DFT results

According to hybrid DFT (HSE06), the (Hf$_\text{Al}$–V$_\text{N}$) defect complex in w-AlN has a pairing energy for Hf$_\text{Al}^{•}$ + V$_\text{N}^{••}$ -> (Hf$_\text{Al}$-V$_\text{N}$)$^{•••}$ (positive = bound) of -0.83 eV, a pairing energy for Hf$_\text{Al}^{•}$ + V$_\text{N}^{•}$ -> (Hf$_\text{Al}$-V$_\text{N}$)$^{••}$ (positive = bound) of -0.36 eV, a pairing energy for Hf$_\text{Al}^{•}$ + V$_\text{N}^{×}$ -> (Hf$_\text{Al}$-V$_\text{N}$)$^{•}$ (positive = bound) of 1.06 eV, a pairing energy for Hf$_\text{Al}^{•}$ + V$_\text{N}$′ -> (Hf$_\text{Al}$-V$_\text{N}$)$^{×}$ (positive = bound) of 2.50 eV, a pairing energy for Hf$_\text{Al}^{×}$ + V$_\text{N}$′ -> (Hf$_\text{Al}$-V$_\text{N}$)′ (positive = bound) of 3.15 eV and a pairing energy for Hf$_\text{Al}^{×}$ + V$_\text{N}$′′ -> (Hf$_\text{Al}$-V$_\text{N}$)′′ (positive = bound) of 3.67 eV.
According to PBE0, Sr on Zr's site next to a vacancy of O in monoclinic ZrO2 (P21/c) has a pairing energy for Sr$_\text{Zr}$′′ + V$_\text{O}^{••}$ -> (Sr$_\text{Zr}$-V$_\text{O}$)$^{×}$ (positive = bound) of 1.71 eV, a pairing energy for Sr$_\text{Zr}$′′ + V$_\text{O}^{•}$ -> (Sr$_\text{Zr}$-V$_\text{O}$)′ (positive = bound) of 1.06 eV and a pairing energy for Sr$_\text{Zr}$′′ + V$_\text{O}^{×}$ -> (Sr$_\text{Zr}$-V$_\text{O}$)′′ (positive = bound) of 0.27 eV.
At the hybrid DFT (HSE06) level, the (La$_\text{Hf}$–Ta$_\text{Hf}$) defect complex in HfZrO$_{4}$ (Pc) (atomically ordered alloy) shows a pairing energy for E$_{F}$ = E$_{v}$ + E$_{g}$/2 (positive = bound) of 0.27 eV and a pairing energy for neutral defects (positive = bound) of 4.18 eV.
At the hybrid DFT (HSE06) level, N on O's site next to a vacancy of Al in alpha-Al2O3 (R-3c) (remark: N_O–v_Al(+2) can rearrange into a lower defect; N_O–v_Al can rearrange into a lower defect; v_Al can rearrange into a lower defect) shows a pairing energy for N$_\text{O}^{••}$ + V$_\text{Al}^{×}$ -> (N$_\text{O}$-V$_\text{Al}$)$^{••}$ (positive = bound) of 5.61 eV.
At the DFT (r2SCAN) level, the (Ga$_\text{Zn}$–N$_\text{O}$) defect complex in InGaZnO$_{4}$ (P2/m) (atomically ordered alloy) shows a pairing energy for Ga$_\text{Zn}^{•}$ + N$_\text{O}^{×}$ -> (Ga$_\text{Zn}$-N$_\text{O}$)$^{•}$ (positive = bound) of 0.11 eV and a pairing energy for Ga$_\text{Zn}^{•}$ + N$_\text{O}$′ -> (Ga$_\text{Zn}$-N$_\text{O}$)$^{×}$ (positive = bound) of 0.85 eV.
According to hybrid DFT (HSE06), the (Al$_\text{Hf}$–Ta$_\text{Hf}$) defect complex in monoclinic HfO$_{2}$ has a pairing energy for E$_{F}$ = E$_{v}$ + E$_{g}$/2 (positive = bound) of 0.41 eV, a pairing energy for n-type limit, E$_{F}$ = E$_{c}$ (positive = bound) of -0.08 eV and a pairing energy for neutral defects (positive = bound) of 4.13 eV.
At the PBE0 level, the (Ge$_\text{Si}$–Mg$_\text{Si}$) defect complex in α-quartz SiO$_{2}$ (P3$_{2}$21) (remark: the host may rearrange around Mg_Si(0)) shows a pairing energy for Ge$_\text{Si}^{×}$ + Mg$_\text{Si}^{×}$ -> (Ge$_\text{Si}$-Mg$_\text{Si}$)$^{×}$ (positive = bound) of 0.23 eV.
At the DFT (r2SCAN) level, the (C$_\text{N}$–Mg$_\text{B}$) defect complex in h-BN (remark: C_N–Mg_B(-1) has rearranged away from the named sites) shows a pairing energy for C$_\text{N}^{×}$ + Mg$_\text{B}$′ -> (C$_\text{N}$-Mg$_\text{B}$)′ (positive = bound) of 0.79 eV.
At the hybrid DFT (HSE06) level, the (Ga$_\text{Mg}$–Li$_\text{Mg}$) defect complex in rock-salt MgO shows a pairing energy for p-type limit, E$_{F}$ = E$_{v}$ (positive = bound) of 0.10 eV, a pairing energy for E$_{F}$ = E$_{v}$ + E$_{g}$/2 (positive = bound) of 0.46 eV, a pairing energy for n-type limit, E$_{F}$ = E$_{c}$ (positive = bound) of -0.37 eV and a pairing energy for neutral defects (positive = bound) of 6.00 eV.
At the hybrid DFT (HSE06) level, the (S$_\text{Ge}$–Sn$_\text{Ge}$) defect complex in alpha-Ge shows a pairing energy for p-type limit, E$_{F}$ = E$_{v}$ (positive = bound) of 0.31 eV, a pairing energy for E$_{F}$ = E$_{v}$ + E$_{g}$/2 (positive = bound) of 0.27 eV, a pairing energy for n-type limit, E$_{F}$ = E$_{c}$ (positive = bound) of 0.24 eV and a pairing energy for neutral defects (positive = bound) of 0.24 eV.
According to hybrid DFT (HSE06), the (P$_\text{S}$–Re$_\text{Mo}$) defect complex in 2H-MoS$_{2}$ (remark: the donor level of Re_Mo is probably too deep) has a pairing energy for P$_\text{S}$′ + Re$_\text{Mo}^{•}$ -> (P$_\text{S}$-Re$_\text{Mo}$)$^{×}$ (positive = bound) of 0.71 eV.
According to hybrid DFT (HSE06), Ga on As's site next to interstitial Li in zinc-blende GaAs (F-43m) has a pairing energy for p-type limit, E$_{F}$ = E$_{v}$ (positive = bound) of 0.07 eV, a pairing energy for E$_{F}$ = E$_{v}$ + E$_{g}$/2 (positive = bound) of 0.84 eV, a pairing energy for n-type limit, E$_{F}$ = E$_{c}$ (positive = bound) of 0.88 eV and a pairing energy for neutral defects (positive = bound) of 1.47 eV.
At the hybrid DFT (HSE06) level, Mg on Ti's site next to Nb on Ti's site in rutile TiO2 (P42/mnm) (remark: sensitive to the host's soft mode; the host may rearrange around Mg_Ti–Nb_Ti(+1)) shows a pairing energy for Mg$_\text{Ti}^{×}$ + Nb$_\text{Ti}^{•}$ -> (Mg$_\text{Ti}$-Nb$_\text{Ti}$)$^{•}$ (positive = bound) of 0.10 eV.
According to hybrid DFT (HSE06), N on O's site next to a vacancy of La in hexagonal La2O3 (P-3m1) (remark: N_O(+4) may not be converged) has a pairing energy for N$_\text{O}^{••••}$ + V$_\text{La}$′′′ -> (N$_\text{O}$-V$_\text{La}$)$^{•}$ (positive = bound) of 3.48 eV.
At the hybrid DFT (HSE06) level, the (V$_\text{Si}$–O$_\text{i}$) defect complex in 4H-SiC (remark: v_Si–O_i(0) can rearrange into a lower defect; v_Si–O_i can rearrange into a lower defect; v_Si can rearrange into a lower defect) shows a pairing energy for E$_{F}$ = E$_{v}$ + E$_{g}$/2 (positive = bound) of 3.07 eV and a pairing energy for neutral defects (positive = bound) of 3.35 eV.
At the DFT (r2SCAN) level, the (C$_\text{Si}$–V$_\text{Si}$) defect complex in beta-Si$_{3}$N$_{4}$ (P6$_{3}$/m) (remark: C_Si–v_Si(-4) may not be converged; C_Si–v_Si can rearrange into a lower defect; v_Si(-4) may not be converged; v_Si can rearrange into a lower defect) shows a pairing energy for C$_\text{Si}^{×}$ + V$_\text{Si}$′′′′ -> (C$_\text{Si}$-V$_\text{Si}$)′′′′ (positive = bound) of 1.02 eV.
According to hybrid DFT (HSE06), the (Ga$_\text{Si}$–Na$_\text{i}$) defect complex in c-Si has a pairing energy for Ga$_\text{Si}$′ + Na$_\text{i}^{•}$ -> (Ga$_\text{Si}$-Na$_\text{i}$)$^{×}$ (positive = bound) of 0.63 eV.
At the DFT (r2SCAN) level, the (N$_\text{O}$–Sn$_\text{Ga}$) defect complex in beta-Ga$_{2}$O$_{3}$ (C2/m) shows a pairing energy for N$_\text{O}^{•}$ + Sn$_\text{Ga}^{•}$ -> (N$_\text{O}$-Sn$_\text{Ga}$)$^{••}$ (positive = bound) of -0.48 eV, a pairing energy for N$_\text{O}^{×}$ + Sn$_\text{Ga}^{•}$ -> (N$_\text{O}$-Sn$_\text{Ga}$)$^{•}$ (positive = bound) of -0.02 eV and a pairing energy for N$_\text{O}$′ + Sn$_\text{Ga}^{•}$ -> (N$_\text{O}$-Sn$_\text{Ga}$)$^{×}$ (positive = bound) of 0.73 eV.
According to DFT (r2SCAN), the (Li$_\text{Zn}$–S$_\text{O}$) defect complex in zincite (ZnO) (remark: Li_Zn probably holds its hole too weakly here) has a pairing energy for Li$_\text{Zn}$′ + S$_\text{O}^{×}$ -> (Li$_\text{Zn}$-S$_\text{O}$)′ (positive = bound) of 0.02 eV.
At the DFT (r2SCAN) level, the (Ga$_\text{In}$–Zn$_\text{In}$) defect complex in bixbyite In$_{2}$O$_{3}$ (Ia-3) (remark: the host may rearrange around Ga_In–Zn_In(+1); the host may rearrange around Zn_In(+1)) shows a pairing energy for Ga$_\text{In}^{×}$ + Zn$_\text{In}^{•}$ -> (Ga$_\text{In}$-Zn$_\text{In}$)$^{•}$ (positive = bound) of 0.06 eV.
According to hybrid DFT (HSE06), the (P$_\text{N}$–S$_\text{N}$) defect complex in wurtzite GaN has a pairing energy for p-type limit, E$_{F}$ = E$_{v}$ (positive = bound) of -0.19 eV, a pairing energy for E$_{F}$ = E$_{v}$ + E$_{g}$/2 (positive = bound) of -0.03 eV, a pairing energy for n-type limit, E$_{F}$ = E$_{c}$ (positive = bound) of -0.03 eV and a pairing energy for neutral defects (positive = bound) of -0.03 eV.
At the hybrid DFT (HSE06) level, the (La$_\text{Hf}$–Y$_\text{Hf}$) defect complex in HfSiO$_{4}$ (I4$_{1}$/amd) shows a pairing energy for E$_{F}$ = E$_{v}$ + E$_{g}$/2 (positive = bound) of -0.31 eV, a pairing energy for n-type limit, E$_{F}$ = E$_{c}$ (positive = bound) of -0.31 eV and a pairing energy for neutral defects (positive = bound) of 0.22 eV.
At the hybrid DFT (HSE06) level, the (Se$_\text{P}$–V$_\text{In}$) defect complex in zinc-blende InP (remark: Se_P–v_In can rearrange into a lower defect; v_In can rearrange into a lower defect) shows a pairing energy for E$_{F}$ = E$_{v}$ + E$_{g}$/2 (positive = bound) of 1.17 eV and a pairing energy for n-type limit, E$_{F}$ = E$_{c}$ (positive = bound) of 1.43 eV.
At the hybrid DFT (HSE06) level, the (Al$_\text{Zn}$–Al$_\text{Zn}$) defect complex in zinc-blende ZnS shows a pairing energy for Al$_\text{Zn}^{•}$ + Al$_\text{Zn}^{•}$ -> (Al$_\text{Zn}$-Al$_\text{Zn}$)$^{••}$ (positive = bound) of -0.48 eV and a pairing energy for Al$_\text{Zn}^{•}$ + Al$_\text{Zn}^{•}$ + 2 e⁻ -> (Al$_\text{Zn}$-Al$_\text{Zn}$)$^{×}$ (positive = bound) of 0.24 eV.